Simulation summary

At the r2SCAN+rVV10 level, a rearranged form of amorphous Si3N4 with F and NH, after replacing 5.2 N per nm² by 3 F each (1.16 nm² cell) (remark: a rebuilt layer, which a real surface needn't reach; one patch of a glass that a learned potential made) shows a ⟨q_Bader⟩, added F, CN_Si = 1 of -0.86 e and an average F–Si bond length of added F bonded to 1 Si of 1.575 Å. At the LAK on r2SCAN geometries level, an O atom (bonded to 3 In and 1 Ga; to 2 In and 1 Ga without the defect; 3.73 Å from the defect) at interstitial H (charge -1; as H on metal; nearest metals Zn at 1.6 Å, Ga at 1.8 Å, In at 3.0 Å, Zn at 3.5 Å and In at 3.5 Å) in amorphous oxide with a metal composition of In:Ga:Zn = 2:1:2 (remark: such values missed their lab check; a learned potential made the glass; usually not the lowest form at this charge; includes a lasting rearrangement of the glass) shows a ¹⁷O quadrupolar coupling constant C_Q of 3.94 MHz. According to HSE06 on r2SCAN+rVV10 geometries, polar orthorhombic (Pca21) HfO2 with Sr on 3.12% of the cation sites and compensating vacancies on 1.56% of the O sites ((001) film at -1% biaxial strain, one quasi-random Hf31SrO63 cell, uniform polarization reversal through the tetragonal structure) (remark: not checked against measurements; the tetragonal structure is distorted) has a polarisation switching barrier of 68.5 meV per formula unit. According to HSE06, P on Si's site next to a vacancy of Si in zinc-blende SiGe [F-43m] (an ordered alloy, charge 0, spin 1/2, about C1 symmetry, nucleus: Si with 4 Ge at 2.40 to 2.41 Å, 2.41 Å from the atom with the most spin) (remark: the ground state is unsure; the isotropic part lacks core polarization) has an A_iso(²⁹Si) of -16.9 MHz and an axial spin-dipolar term b of the ²⁹Si A-tensor (A∥ = a_iso + 2b) of -4.82 MHz. According to r2SCAN+rVV10//rev-vdW-DF2, splitting of chemisorbed Al(CH3)2F into adsorbed Al(CH3)2 and a fluorine adatom on Al-terminated RuAl(100) (remark: this method puts whole depositions too far uphill) has a surface reaction energy ΔE, each adsorbate in its own cell of 1.01 eV. At the PBEsol ΔSCF on r2SCAN+rVV10 geometries level, an O atom (in C10H14InO4; bonded to C and In; accepting an H bond from O; one of 4 alike) of the adsorbed product of the step O-H* + In(acac)3 → O-In(acac)2* + Hacac on a-InGaZnO4 functionalized with OH at 6.9 groups/nm² (coverage 0.86 per nm²) (remark: not checked against measurements; one small patch, and a learned potential made the glass; the surface is metastable, as it has a lower form; the product may have lower forms) shows a core-level O 1s binding-energy shift (relative to O bonded to C and In in gaseous In(acac)3) of -0.41 eV. According to LAK, Ru3Al2B2 [#65] (r2SCAN structure, axes c < a < b) has a G/A (ballistic) across (111) of 0.549 ×10¹⁵ S/m². According to optB88-vdW//r2SCAN+rVV10, the reaction TiCl4 → TiCl3* + Cl* at a full inhibitor layer of butanethiol (bound by BuSH → C4H9S* + ½ H2; 5.6 per nm²) on clean (100) surface of TiN (1.78 nm² cell) (remark: not checked against measurements; other bonds change too; the inhibitors move aside, over an unknown barrier; the reference layer relaxed to a lower form) has an E(adsorbed products) − E(separated reactants) of 0.93 eV. According to r2SCAN + T-matrix and Boltzmann transport, Nb_Hf in m-HfO2 (charge +1, no free-carrier scattering, 1e20 defects/cm³, averaged over directions) (remark: this method missed its lab check on dopants that give free carriers; the defect's scattering is probably a little low; the host's anharmonic force constants fit less well than usual) has a κph at T = 200 K of 19.9 W/(m·K), a κph at T = 400 K of 9.18 W/(m·K) and a κph at T = 600 K of 6.18 W/(m·K). At the ωB97M-V//ωB97X-D3(BJ) level, the gas-phase dissociation BHF2⁺ (much stretched) → BF2 + H⁺ (remark: not checked against measurements; DFT may falsely share the charge between the ion's pieces) shows a fragmentation energy at 0 K of 5.19 eV. At the scalar-relativistic Hartree-Fock level, a free pair of neutral oxygen and rhenium atoms (lowest electronic state found, relative to the separate atoms) (remark: not checked against measurements; lacks spin-orbit coupling, which matters here) shows a potential energy of interaction with the atoms 1.4 Å apart of 2.886 eV and a potential energy of interaction with the atoms 1.5 Å apart of 0.307 eV. According to PBEsol Born charges, the cell's unreacted O-H bonds (2, held in place) around the step O-H* + O-Hf(C5H5)(NMe2)2* → (O)2Hf(C5H5)(NMe2)* + HNMe2 (earlier: HfCp(NMe2)3 binds at O-H and loses NMe2 as HNMe2) on SiO2 (amorphous, surface OH: 4.1 nm⁻²) (1.5 nm² cell) (remark: not checked against measurements; one small patch, and a learned potential made the glass; the product may have lower forms; rough, from few k-points) has a total stretching-mode intensity IIR after the reaction step (surface-normal field) of 30 km/mol. At the RPBE//rev-vdW-DF2 level, the reaction MoCl5* → MoCl4* + Cl* on Mo(110) precovered with 23.2 B per nm² (1.12 nm² cell) (remark: the saddle is mainly another motion than the bond's breaking; further bonds break past the saddle) shows a reaction barrier measured from the adsorbed reactant of 0.49 eV and an apparent activation barrier, referenced to the gas-phase reactant of 0.17 eV. According to HSE06-D3(BJ)//r2SCAN+rVV10, the reaction Al(acac)3* + 3 H* (on O) → Al vacancy holding 3 H + Al(acac)3(g) at a top Al atom (originally bonded to 3 O) on bare alpha-Al2O3(0001) (1.37 nm² cell) (remark: not checked against measurements; a state may be metastable; crowded by its periodic images) has an etch product desorption energy of 4.94 eV. At the RPBE on rescaled rev-vdW-DF2 geometries level, substitutional Sn at the Si site 0.6 Å below the Co/Si-terminated CoSi(100) surface (Sn relaxes off the site) (remark: the same calculation in rev-vdW-DF2 missed its lab check on pure metals) shows a ΔE_seg (this site minus the equivalent site at 4.4 Å depth) of -1.55 eV. According to PBEsol, an isolated Mo adatom on Ta(110) with 25% Zr in the top layer (remark: the same calculation in r2SCAN+rVV10 missed its lab check on metal adatoms; the added element's arrangement is assumed) has an adatom adsorption energy, E_ads = E(slab+atom) − E(slab) − E(atom) of -5.936 eV. According to rev-vdW-DF2, N,N'-dimethylacetamidinate on CoSi2(110) with mixed Co–Si termination (1.21 nm² cell, Me-amd: N,N'-dimethylacetamidinate) has a work function at an adsorbate density of 3.3 nm⁻² of 2.36 eV and an average net Bader charge on each adsorbate at 3.3 nm^-2 of -0.75 e. At the ωB97M-V//ωB97X-D3(BJ) level, the gas-phase dissociative ionization e⁻ + BMe2F → BMeF⁺ + CH3 + 2 e⁻ (remark: not checked against measurements) shows a thermochemical reaction threshold ΔE(0 K) of 11.37 eV. According to harmonic transition-state theory on r2SCAN+rVV10//rev-vdW-DF2, the conversion of adsorbed CHCHCHCCCHO and adsorbed oxygen into adsorbed CCHCHCCCHO and adsorbed OH on Ir(211) (remark: the same calculation in rev-vdW-DF2 missed its lab check on barriers) has a log10(kf/s⁻¹) at 200 °C, per site at unit coverages of -3.6, a log10(kf/s⁻¹) at 300 °C, per site at unit coverages of -0.8, a log10(kf/s⁻¹) at 400 °C, per site at unit coverages of 1.3 and a base-10 logarithm of the per-site reverse rate constant in s⁻¹ at 300 °C and unit coverages of -2.7. According to r2SCAN, wurtzite GaN doped with Hf (12.5% of cation sites), charge-compensated by cation vacancies (4.17% of cation sites) (stress-free, one quasi-random Ga40Hf6N48 cell, lowest unconstrained path found for polarization reversal in 48 formula units) (remark: not checked against measurements) has a polarisation switching barrier of 83.0 meV per formula unit. According to B2GP-PLYP-D3(BJ)//ωB97X-D3(BJ), gaseous ReS2 (name: rhenium disulfide) (remark: not checked against measurements; a ground state's spin is unsure; spin-contaminated) has an adiabatic ionisation potential (AIP) of 8.21 eV. At the HSE06 on r2SCAN geometries level, an O atom (neighbours Ga at 1.89 Å (which has 4 O), Ga at 1.90 Å (5 O), In at 2.11 Å (5 O); 2.44 Å from the defect) at interstitial H (charge 0; as H on metal; nearest metals Ga at 2.1 Å, Ga at 2.5 Å, In at 2.5 Å, Ga at 2.6 Å and Ga at 3.1 Å) in amorphous indium gallium oxide with an atomic In:Ga ratio of 1:2 (remark: a learned potential made the glass; this form is never the stable one in HSE06) shows a ¹⁷O isotropic hyperfine coupling constant of -22.3 MHz, a ¹⁷O hyperfine principal value (smallest in magnitude) of -10.4 MHz, a ¹⁷O hyperfine principal value (intermediate in magnitude) of -11.0 MHz and a ¹⁷O hyperfine tensor eigenvalue of greatest magnitude of -45.5 MHz. According to B2GP-PLYP-D3(BJ)//ωB97X-D3(BJ), the gas-phase dissociative electron attachment e⁻ + OiPr → MeCHO + CH3⁻ (parent molecule: isopropoxyl radical) (remark: not checked against measurements) has a thermochemical reaction threshold ΔE(0 K) of 0.21 eV. According to PBEsol, TiO2:Al (rutile, 2 Al_Ti + 1 V_O in 16 f.u.) (lowest arrangement found, (110) film at 0% biaxial strain, space group Cm, the ideal rutile cell's axes a ≤ b, single domain at 0 K and fixed strain) (remark: the same calculation in r2SCAN+rVV10 missed its lab check; functionals disagree on whether it's polar; for one orientation of the dopants; the cell is polar, so this may be a frozen ferroelectric's response; undoped rutile TiO2 comes out much too soft) has an out-of-plane dielectric constant between fields of ±1 MV/cm of 126, an induced out-of-plane polarisation at a field of 1 MV/cm, in the stiffer sense of 10.41 μC/cm² and an ESD (1 MV/cm, field normal to film, stiffer sense) of 4.34 J/cm³. At the r2SCAN+rVV10 level, wurtzite-type GaN with calcium substituted on 16.7% and titanium on 16.7% of the cation sites ((0001) film at -2% biaxial strain, one quasi-random Ga32Ca8Ti8N48 cell) (remark: not checked against measurements) shows a thickness coupling coefficient kt² of 1.8 %. At the PBEsol level, polar orthorhombic (Pca21) ZrO2 with Ce on 6.25% of the cation sites ((111) film at -2% biaxial strain, one quasi-random Zr30Ce2O64 cell, single domain, axis 1 the long one and 3 along the polarization as counted from fluorite) (remark: not checked against measurements) shows a d33,f along the film normal of -4.42 pm/V. At the rev-vdW-DF2 level, Al(N(CH3)2)2(EtCp) adsorbed on Al/Co-terminated CoAl(110) (remark: this method missed its lab check) shows an Ead (negative = bound) of -3.40 eV and a formation energy (reference phases: Al(s), CH4(g), NH3(g), H2(g)) of 6.92 eV. According to RPBE-D3//r2SCAN+rVV10, SiMe3Cl adsorbed on hydroxylated rutile SnO2(110), with 4.7 terminal OH and 4.7 bridging OH per nm² (coverage 0.78 per nm², intact) (remark: not checked against measurements; depends on the slab's thickness) has an energy of adsorption, negative when adsorption is favorable of -0.43 eV. At the scalar-relativistic LDA level, a free pair of neutral lithium and neon atoms (lowest electronic state found, relative to the separate atoms) (remark: not checked against measurements) shows a potential energy of interaction with the atoms 0.25 Å apart of 482.0 eV, a potential energy of interaction with the atoms 0.3 Å apart of 324.8 eV, a potential energy of interaction with the atoms 0.35 Å apart of 231.2 eV, a potential energy of interaction with the atoms 0.4 Å apart of 173.2 eV, a potential energy of interaction with the atoms 0.45 Å apart of 135.6 eV and a potential energy of interaction with the atoms 0.5 Å apart of 109.0 eV. According to r2SCAN-D4//ωB97X-D3(BJ), the oxidative addition reaction RhCl(CO)2 + N2H4 → Rh(NH2)2Cl(CO)2 in the gas phase (remark: the same calculation in ωB97M-V missed its lab check on transition metals' reaction enthalpies) has a ΔH_rxn at 298 K of -66.2 kJ mol⁻¹. At the rev-vdW-DF2 level, Mo6 cluster adsorbed on monolayer WSe2 (unreacted with the surface) (remark: the same calculation in r2SCAN+rVV10 missed its lab check) shows an energy of the heaped or upright form less the flat-lying form of -2.03 eV. According to r2SCAN+rVV10, the 8-formula-unit SrTiO3 perovskite supercell with 4 Ca substituted for Sr (one quasi-random cell, (001) film at +1% biaxial strain, space group Pm, pseudocubic axes a ≤ b) (remark: not checked against measurements; the perovskite cell's tilts and polarity may come from its cation order; for one orientation of the dopants; omits the quantum motion that keeps real SrTiO3 non-polar; includes local shifts around the defects) has a mean Ti polar displacement along the a axis of 0.153 Å, an average polar displacement of Ti along b of 0.063 Å and an avg. Ti polar shift ∥ c of 0.000 Å.